Computed values

At the PBEsol level, tetragonal V2MoWO10 in P-4, No. 81 shows a mixing enthalpy with respect to P4/n VMoO5 and P4/n VWO5 of 0.496 meV/atom.
According to PBEsol+D3, monoclinic Rb3BAs2 (110) in C2/c, No. 15 (t_film = 13.0 Å) has an ionisation energy of 2.32 eV.
According to OFR2, orthorhombic ZnV2O6 (110) in Amm2, No. 38 (t_film = 5.6 Å) has an electron affinity (EA) of 5.41 eV.
At the SevenNet-0 (machine-learned potential) level, Mo substituting for Nb (site 1 of 5) in TiNb10 in C2/m (1 in 30) shows a substitution energy of -0.60 eV.
According to PBEsol, monoclinic Y2PdGe (001) in P21/m, No. 11 (t_film = 14.5 Å) has a density of states within about 0.2 eV of the Fermi energy of 0.446 states/eV per atom.
At the PET-OMat-S+D3(BJ) (machine-learned potential) level, triclinic FeTaNbS6 in P1, No. 1 shows a formation energy from the elements of -0.97 eV per atom.
According to r2SCAN, a neutral Al_Ru center in tetragonal Mo5RuAl2 in P-4m2, No. 115 (calculated in a cell of 32 atoms) has a density of states within about 0.4 eV of the Fermi energy of 0.517 states/eV per atom.
According to vdW-DF3-opt1, tetragonal La8As5P in I-4, No. 82 has a density of states within about 0.4 eV of the Fermi energy of 0.850 states/eV per atom.